First-principles data

formula & symmetry & method & result \\
\hline
CdSn3Se4 & P4/mmm & GGA-PBEsol & elastic stiffness constant C$_{33}$ 139.5 GPa; elastic stiffness constant C$_{44}$ 15.13 GPa; Poisson's ratio (Voigt–Reuss–Hill average) 0.294; longitudinal sound speed in the polycrystalline material 3.833 km s⁻¹; transverse wave speed c$_T$ in a polycrystalline solid 2.071 km s⁻¹; Debye temperature from elastic wave velocities 234.2 K \\
Sc$_3$IrGa$_2$Al$_3$ intermetallic & P$\bar{6}$2m & GGA-PBEsol & elastic stiffness constant C$_{33}$ 200.3 GPa; elastic stiffness constant C$_{44}$ 94.97 GPa; Poisson's ratio (Voigt–Reuss–Hill average) 0.221; longitudinal sound speed in the polycrystalline material 6.001 km s⁻¹; transverse wave speed c$_T$ in a polycrystalline solid 3.590 km s⁻¹; Debye temperature from elastic wave velocities 457.5 K \\
RhCu intermetallic & P4mm & GGA-PBEsol & elastic stiffness constant C$_{33}$ 238.4 GPa; elastic stiffness constant C$_{44}$ 128.2 GPa; unscreened plasma energy averaged over polarisation directions 4.965 eV; ħω_p,ab 5.261 eV; c-axis unscreened plasma energy 4.313 eV; mean ρ$_0$ × λ over crystal directions 7.626 10⁻¹⁶ Ω m² \\
BaY2Se3 & P-3m1 & GGA-PBEsol & elastic stiffness constant C$_{33}$ 101.0 GPa; elastic stiffness constant C$_{44}$ 56.57 GPa; Poisson's ratio (Voigt–Reuss–Hill average) 0.283; longitudinal sound speed in the polycrystalline material 4.409 km s⁻¹; transverse wave speed c$_T$ in a polycrystalline solid 2.428 km s⁻¹; Debye temperature from elastic wave velocities 271.4 K \\
Zr$_4$AuGe (zirconium gold germanide) & I422 & GGA-PBEsol & elastic stiffness constant C$_{33}$ 161.4 GPa; elastic stiffness constant C$_{44}$ 66.23 GPa; unscreened plasma energy averaged over polarisation directions 3.041 eV; ħω_p,ab 2.925 eV; c-axis unscreened plasma energy 3.259 eV; mean ρ$_0$ × λ over crystal directions 13.40 10⁻¹⁶ Ω m² \\
SrCa$_2$F$_6$ (strontium calcium fluoride) & P$\bar{3}$1m & vdW-DF3-opt2 & elastic stiffness constant C$_{33}$ 47.62 GPa; elastic stiffness constant C$_{44}$ 34.29 GPa; Poisson's ratio (Voigt–Reuss–Hill average) 0.314; longitudinal sound speed in the polycrystalline material 5.212 km s⁻¹; transverse wave speed c$_T$ in a polycrystalline solid 2.714 km s⁻¹; Debye temperature from elastic wave velocities 353.0 K \\
Mo$_2$Nb$_3$N$_5$ (molybdenum niobium nitride) & P$\bar{6}$m2 & GGA-PBEsol & elastic stiffness constant C$_{33}$ 754.8 GPa; elastic stiffness constant C$_{44}$ 151.9 GPa; Poisson's ratio (Voigt–Reuss–Hill average) 0.269; longitudinal sound speed in the polycrystalline material 8.384 km s⁻¹; transverse wave speed c$_T$ in a polycrystalline solid 4.712 km s⁻¹; Debye temperature from elastic wave velocities 716.1 K \\
WNbCSn & P$\bar{3}$m1 & GGA-PBEsol & elastic stiffness constant C$_{33}$ 306.3 GPa; elastic stiffness constant C$_{44}$ 83.26 GPa; Poisson's ratio (Voigt–Reuss–Hill average) 0.329; longitudinal sound speed in the polycrystalline material 5.119 km s⁻¹; transverse wave speed c$_T$ in a polycrystalline solid 2.583 km s⁻¹; Debye temperature from elastic wave velocities 349.4 K \\
BaLaZn2Sb2 & P-3m1 & GGA-PBEsol & elastic stiffness constant C$_{33}$ 68.02 GPa; elastic stiffness constant C$_{44}$ 41.76 GPa; unscreened plasma energy averaged over polarisation directions 2.942 eV; ħω_p,ab 3.011 eV; c-axis unscreened plasma energy 2.801 eV; mean ρ$_0$ × λ over crystal directions 22.14 10⁻¹⁶ Ω m² \\
Ba2Zn2SiIn & P-6m2 & GGA-PBEsol & elastic stiffness constant C$_{33}$ 60.57 GPa; elastic stiffness constant C$_{44}$ 21.38 GPa; Poisson's ratio (Voigt–Reuss–Hill average) 0.289; longitudinal sound speed in the polycrystalline material 3.536 km s⁻¹; transverse wave speed c$_T$ in a polycrystalline solid 1.925 km s⁻¹; Debye temperature from elastic wave velocities 209.3 K \\
Sr$_{10}$MgCd intermetallic & I4/mmm & GGA-PBEsol & elastic stiffness constant C$_{33}$ 17.89 GPa; elastic stiffness constant C$_{44}$ 12.49 GPa; Poisson's ratio (Voigt–Reuss–Hill average) 0.261; longitudinal sound speed in the polycrystalline material 2.905 km s⁻¹; transverse wave speed c$_T$ in a polycrystalline solid 1.653 km s⁻¹; Debye temperature from elastic wave velocities 153.0 K \\
Mg2NiCu3 & R-3m & GGA-PBEsol & elastic stiffness constant C$_{33}$ 198.9 GPa; elastic stiffness constant C$_{44}$ 48.15 GPa; unscreened plasma energy averaged over polarisation directions 5.174 eV; ħω_p,ab 5.447 eV; c-axis unscreened plasma energy 4.580 eV; mean ρ$_0$ × λ over crystal directions 12.10 10⁻¹⁶ Ω m² \\
Cd$_3$SnS$_4$ (cadmium tin sulfide) & P4/mmm & HSE & elastic stiffness constant C$_{33}$ 130.7 GPa; elastic stiffness constant C$_{44}$ 30.44 GPa; Poisson's ratio (Voigt–Reuss–Hill average) 0.302; longitudinal sound speed in the polycrystalline material 4.498 km s⁻¹; transverse wave speed c$_T$ in a polycrystalline solid 2.397 km s⁻¹; Debye temperature from elastic wave velocities 287.7 K \\
PtPbAsO$_6$ & P312 & BLYP & elastic stiffness constant C$_{33}$ 72.28 GPa; elastic stiffness constant C$_{44}$ 40.14 GPa; Poisson's ratio (Voigt–Reuss–Hill average) 0.270; longitudinal sound speed in the polycrystalline material 4.329 km s⁻¹; transverse wave speed c$_T$ in a polycrystalline solid 2.431 km s⁻¹; Debye temperature from elastic wave velocities 332.3 K \\
Ba$_2$LiO$_2$Br & R$\bar{3}$m & GGA-PBEsol & elastic stiffness constant C$_{33}$ 72.54 GPa; elastic stiffness constant C$_{44}$ 11.46 GPa; Poisson's ratio (Voigt–Reuss–Hill average) 0.357; longitudinal sound speed in the polycrystalline material 3.834 km s⁻¹; transverse wave speed c$_T$ in a polycrystalline solid 1.807 km s⁻¹; Debye temperature from elastic wave velocities 207.2 K \\
Ti3AuAl2 & P4/mmm & HSE & elastic stiffness constant C$_{33}$ 182.6 GPa; elastic stiffness constant C$_{44}$ 109.1 GPa; Poisson's ratio (Voigt–Reuss–Hill average) 0.279; longitudinal sound speed in the polycrystalline material 5.723 km s⁻¹; transverse wave speed c$_T$ in a polycrystalline solid 3.167 km s⁻¹; Debye temperature from elastic wave velocities 415.3 K \\